DFT results

a SrTiO3/SrHfO3 superlattice (perovskite structure, (111) orientation) (2 and 2 cation planes in turn, stress-free, space group Pc, pseudocubic axes a ≤ b ≤ c) was studied in PBEsol (remark: the same calculation in r2SCAN+rVV10 missed its lab check; omits the quantum motion that keeps real SrTiO3 non-polar), where its soft-mode wavenumber along a equals 92 cm-1, its soft-mode frequency along the b axis equals 71 cm-1, its polar soft-mode frequency ω_SM along c equals 71 cm-1, its relative weight of the soft mode in the phonon part of the permittivity (E ∥ a) equals 0.32, its soft-mode dielectric strength normalised to the sum over all polar phonons (E ∥ b) equals 0.11 and its fractional soft-mode contribution to ε_ion along c equals 0.11. the bond-breaking step that turns adsorbed CH3I into adsorbed CH3 plus iodine adatom on Al/Ir-terminated IrAl(110) was studied in RPBE//rev-vdW-DF2, where its transition-state energy relative to the adsorbed reactant equals 0.97 eV and its transition-state energy referenced to the vapor-phase reactant equals 0.71 eV. Within r²SCAN, the Σ11 (554)/(-1-18) ATGB (tilt axis [1-10]) in fcc-Cu (remark: may depend on the cell's size) is found to have a radius of the largest interstitial hole, to the nearest nucleus of 2.01 Å. A Si atom (bonded to 1 H at 1.49 Å and 3 Si at 2.32 to 2.33 Å; bonded to the added H; 5.4 Å into the Si from the interface) at a Si vacancy with added 2 H (charge +1; spin moment 1 μB; 3.8 Å into the Si from the interface) in a stack of Si3N4/Si(001) was studied in PBEsol ΔSCF on HSE06 geometries (remark: atoms' shifts narrowly missed their lab check; one small model of the interface; the frozen core made Si's shifts 12% too large in test molecules), where its contribution of initial-state effects to the silicon 2p XPS shift compared with the same atom without the defect equals -0.13 eV and its final-state relaxation contribution to the Si 2p BE shift vs. the same atom with no defect equals 0.15 eV. Within rev-vdW-DF2//r2SCAN+rVV10, the reaction Sc(CH3)3* → Sc vacancy + Sc(CH3)3(g) at a top Sc atom (originally bonded to 6 F) on ScF3(100) (6-fold coordinated site) (surface area of 1.62 nm² per cell) (remark: not checked against measurements; includes a rearrangement of the surface; the vacancy's form may be peculiar to r2SCAN+rVV10) is found to have an energy change on desorption of the etch product of 3.74 eV. Within RPBE//rev-vdW-DF2, the CH2CHCHCH2* + O* → CH2CHCCH2* + OH* step on the (211) surface of Ir is found to have an activation barrier from reactants adsorbed at infinite separation of 2.19 eV. a single Ru adatom on fcc Co(100) was studied in RPBE, where its energy change on exchange with a surface atom equals -0.141 eV. Within HSE06 on r2SCAN+rVV10 geometries, monoclinic (P21/c) ZrO2 with Dy on 18.8% of the cation sites and compensating vacancies on 4.69% of the O sites (stress-free, one quasi-random Zr26Dy6O61 cell) (remark: not checked against measurements; the polar phase is strongly distorted; a more distorted form of the stress-free polar phase is lower; 4f levels left out) is found to have a HOMO energy relative to the polar Pca2_1 phase, anion-aligned of -0.08 eV and a conduction-band offset relative to the polar Pca21 phase (anion-aligned) of 0.06 eV. a 3-layer stack of InSe in AbbA BccB AbbA stacking (stacking listed bottom to top, anions in uppercase, under an out-of-plane electric field D/ε0, positive pointing up, fixed atomic positions) was studied in r2SCAN+rVV10 (remark: not checked against measurements), where its frozen-ion polarizability normal to the layers per area divided by the vacuum permittivity ε_0 (slope of potential jump vs. field) equals 21.62 Å. Within HSE06, the vacancy–carbon complex (V_N–C_Si) in β-trisilicon tetranitride (charge 0, spin 1/2, on the N site with 3 Si at a mean 1.73 Å, about Cs symmetry, nucleus: Si with 4 N at 1.72 to 1.78 Å, 2.83 Å from the atom with the most spin, mean of 2 alike) (remark: the isotropic part lacks core polarization) is found to have an A_iso(²⁹Si) of -21.8 MHz and an anisotropic ²⁹Si hyperfine constant b (A∥ = a + 2b) of -1.64 MHz. the sodium–phosphorus neutral-atom pair in isolation (energies in the center-of-mass system, collision at zero impact parameter, lowest state found) was studied in scalar-relativistic MP2 (remark: not checked against measurements), where its r_min(E = 1000 eV) equals 0.363 Å and its r_min(E = 3000 eV) equals 0.2232 Å. Ga,F-codoped polar orthorhombic ZrO2 (Pca2₁) with Ga on 12.5% of cation sites and F on 6.25% of anion sites (cell and ions relaxed to zero stress, single Zr28Ga4O60F4 SQS cell) was studied in r²SCAN (remark: not checked against measurements), where its a lattice parameter equals 5.320 Å, its unit-cell parameter b equals 5.042 Å and its c-axis lattice parameter equals 5.093 Å. Within LAK on r2SCAN geometries, an O atom (bonded to 1 In, 1 Ga and 1 Zn at 1.82 to 2.11 Å) in amorphous multicomponent oxide with In, Ga and Zn cations in a mole ratio of 1:3:2 (pristine structure from quench run 5) (remark: such values missed their lab check; a learned potential made the glass) is found to have a ¹⁷O quadrupolar coupling constant C_Q of 4.93 MHz. Within LAK, Hf2Pd (Fd-3m) (r2SCAN structure) (remark: it has a gap, or nearly one, in some functional, so may be no metal) is found to have a ρ₀λ figure of merit in the constant-mean-free-path approximation of 40.0 ×10⁻¹⁶ Ω m². H_i in a-In-Ga-Zn-O (In:Ga:Zn = 4:1:1) (174-atom cell, configuration 5, Fermi energy at the conduction band edge, ½H2 reference) was studied in HSE06 (remark: a learned potential made the glass; the activation energy is too high, to judge by measurements), where its combined formation (lowest) and long-range migration energy, E_f + E_b, in the +1 charge state equals -0.03 eV. Within RPBE//r2SCAN+rVV10, the removal of one surface atom as SiF4(g) on F-terminated α-cristobalite SiO2(101) surface (4.9 F/nm²) after adsorption of 2.5 HF molecules per nm² (surface area of 1.63 nm² per cell) (remark: not checked against measurements; a rebuilt layer, which a real surface needn't reach; an upper bound) is found to have a removal energy of the most easily removed site found, with surface species providing any ligands of 4.19 eV. Within r2SCAN on r2SCAN+rVV10 geometries, the reaction Si-N + NH3 → Si-NH2 + H-N of one molecule with one Si-N bond in a-SiN:H with 20 at.% H (Si44N62H26 model) (single typical site: bond length 1.72 Å, Si under attack with 4 N neighbors, departing N with 3 Si neighbors and angles to the bond of 123° and 147°) (remark: barely checked against measurements; the glass is a bond-switching model; other bonds change too; probably about 0.2 eV too low, to judge by coupled cluster on molecules; the attacked bond doesn't fully break) is found to have an E_TS (vs. free gas + empty glass) of 4.13 eV and a transition-state energy above the molecule's lowest state beside the bond of 4.10 eV. Within r²SCAN, the hydrogen–vacancy complex (H_i–V_Si) in 4H-carborundum (P6_3mc, hexagonal) (4H polytype, charge -3, Cs symmetry, local vibrational mode: the 2nd highest of 3 found about its light atoms, a bend or wag of H across its bond to C) (remark: further local modes may be missing) is found to have a harmonic frequency of 1033 cm-1 and a harmonic wavenumber for ¹²C → ¹³C isotopic substitution at a site 1.10 Å from the H atom of the defect of 1025 cm-1. Within LAK on r2SCAN geometries, ZnO (P63mc) at a doping level of 1.2×10²¹ cm⁻³ (2.78% substitution of Zn by Mo) (periodic doping, neutral charge state, lattice vectors held at pristine r2SCAN values, 3m symmetry at the dopant, SOC off) (remark: not checked against measurements) is found to have a mean energy of the third-lowest minority-spin Mo d level in the conduction band (above the valence band edge) of 4.14 eV, a bottom of the third-lowest minority-spin Mo d level in the conduction band (above the valence band edge) of 3.92 eV, a top of the third-lowest minority-spin Mo d level in the conduction band (above the valence band edge) of 4.49 eV, a filling of the third-lowest minority-spin Mo d level in the conduction band of 0.0 % and a share on Mo of the third-lowest minority-spin Mo d level in the conduction band of 57 %. P-toluidine adsorbed on clean (0001) facet of Ru (surface cell area 1.01 nm², p = 10 Pa) was studied in transition-state theory on rev-vdW-DF2//r2SCAN+rVV10 (remark: this method missed its lab check on desorption), where its log10 of the equilibrium fractional coverage by the intact molecule at 250 °C, ignoring reactions equals 0.0. Within optB88-vdW//rev-vdW-DF2, AlH2(N(CH3)3)/Al3Ta(110) (Al-terminated) (remark: the same calculation in rev-vdW-DF2 missed its lab check) is found to have a formation energy referenced to solid Al and gas-phase CH4, NH3 and H2 of 1.17 eV. *SiH3OCH(CH3)2 → *SiH2OCH(CH3)2 + *H on C54-TiSi2(111) (Si-terminated) was studied in optB88-vdW//rev-vdW-DF2 (remark: not checked against measurements), where its ΔE_r (each adsorbed species calculated separately) equals -0.48 eV. Within binary-encounter-Bethe (BEB) theory on Hartree-Fock orbitals with an ωB97M-V threshold, gaseous InH2(NH2) (name: amidodihydridoindium) (remark: not checked against measurements) is found to have a total electron-impact ionization cross section Q_ion(70 eV) of 7.60 Å², a total electron-impact ionization cross section Q_ion(100 eV) of 7.44 Å², a total electron-impact ionization cross section Q_ion(200 eV) of 6.08 Å², a total electron-impact ionization cross section Q_ion(500 eV) of 3.72 Å² and a total electron-impact ionization cross section Q_ion(1000 eV) of 2.31 Å². Ge-Si bond oxidation by CH3CO3H(aq) (SiGe under native oxide, cluster model Ge(OSiH3)(SiH3)2-SiH3) (concerted oxidation pathway, an alternative to the lowest one located, 3 additional explicit waters, etchant concentration 1 mol/L) was studied in ωB97M-V/SMD//B3LYP-D4 (remark: this method missed its lab check; ωB97M-V's barriers for Ge and SiGe are far above those from measured etch rates), where its ΔG‡(25 °C, largest rise from reactants or any earlier minimum) equals 96.0 kJ/mol. Within r²SCAN, an In atom (bonded to 6 O; 3.67 Å from the defect) at an O vacancy holding one H (charge -1; as H on metal; the missing O was bonded to 2 In and 2 Zn; nearest metals Zn at 1.5 Å, In at 2.1 Å, In at 2.2 Å, Zn at 2.4 Å and In at 3.4 Å) in amorphous multicomponent oxide with In, Ga and Zn cations in a mole ratio of 2:1:1 (remark: not checked against measurements; a learned potential made the glass; it may ionize in a larger cell; metals trap two of the electrons, and in HSE06 such forms are almost never as stable as charge +1; without the cell's charged background, about 0.2 eV higher per unit of positive charge; with the core hole its sign may differ) is found to have an initial-state In 1s core-level binding energy shift relative to the In average in the defect-free film of -0.50 eV and an initial-state ΔBE(In 1s) vs. the same atom without the defect of -0.08 eV. Within scalar-relativistic r2SCAN, the scandium–arsenic neutral-atom pair in isolation (lowest-energy electronic state found) is found to have an energy of the second-lowest electron configuration found relative to the lowest at r = 0.45 Å of 0.19 eV, an energy of the second-lowest electron configuration found relative to the lowest at r = 0.5 Å of 0.02 eV, an energy of the second-lowest electron configuration found relative to the lowest at r = 0.6 Å of 0.02 eV, an energy of the second-lowest electron configuration found relative to the lowest at r = 0.7 Å of 0.02 eV, an energy of the second-lowest electron configuration found relative to the lowest at r = 0.8 Å of 0.96 eV and an energy of the second-lowest electron configuration found relative to the lowest at r = 0.9 Å of 0.85 eV. The band of the Si-N stretch of NH bonded to Al and Si (mixed with the skeletal bend at Si bonded to three C and N; bend of NH bonded to three Al; one mode per cell) at the reacting site after the step N-H* + SiMe3(NMe2) → N-SiMe3* + HNMe2 on AlN(10-10) with 1 ML NH2 atop surface Al and 1 ML H atop surface N (one per site) (in-plane cell area of 0.9 nm²) was studied in r2SCAN+rVV10 (remark: not checked against measurements; the product may have lower forms), where its integrated IR absorption intensity per cell, polarised along the surface normal equals 89 km/mol. Within r²SCAN, an O atom (bonded to 3 In; 3.98 Å from the defect) at interstitial H (charge +1; as a hydroxyl; nearest metals Ga at 2.3 Å, Ga at 2.7 Å, In at 2.8 Å, Zn at 2.9 Å and In at 3.0 Å) in amorphous InGaZnO4 quenched at 3 K/ps (remark: not checked against measurements; a learned potential made the glass; includes a lasting rearrangement of the glass; without the cell's charged background, about 0.2 eV higher per unit of positive charge; with the core hole its sign may differ) is found to have an initial-state O 1s core-level binding energy shift relative to the O average in the defect-free film of -0.23 eV and an initial-state ΔBE(O 1s) vs. the same atom without the defect of 0.33 eV. Within ωB97M-V//ωB97X-D3(BJ), the gas-phase dissociation Hf(NEtMe)3 → Hf(NEtMe)2 + NEtMe (remark: not checked against measurements) is found to have a D_0 of 3.77 eV. Within LC-ωPBE-D3(BJ)/SMD//B3LYP-D4, the silicon nitride wet-etch step in which two HF molecules cleave the Si-N bond of the model cluster Si(NHSiH3)2(OH)-NHSiH3 in water (extra explicit H2O: 3, etchant: 1 mol/L, preassociated, mechanism: associative) (remark: this method missed its lab check; the change with temperature is unreliable; ωB97M-V's Si-N barriers are far below those from measured etch rates) is found to have a log10 of the Eyring rate constant per bond (s⁻¹) at 80 °C and 1 M preassociated etchant of 4.3. the gas-phase oxidative addition Ir(MeCp) + CH4 → IrH(MeCp)(CH3) was studied in ωB97X-D3(BJ), where its transition-state entropy at 298 K and 1 bar (relative to the separated reactants, triplet path, step 2 of 2) equals -131.4 J/(mol K) and its zero-point contribution to the transition-state enthalpy (relative to the separated reactants, triplet path, step 2 of 2) equals -3.8 kJ/mol. Within HSE06 on r2SCAN+rVV10 geometries, an La_Hf + V_O complex at the (100)-plane 180° domain wall in Pca2₁ orthorhombic HfO2 (with the tetragonal pattern reversed and the polar layers in register, charge +1, defect at (0, 0, 0) and (-0.25, -0.25, -0.25) of the non-polar parent's cell, 3-fold O site, one defect per 51 Å² of wall, wall moving with oxygen crossing the cation plane) (remark: not checked against measurements) is found to have an E_b of the pristine domain wall (same wall area) of 0.097 eV.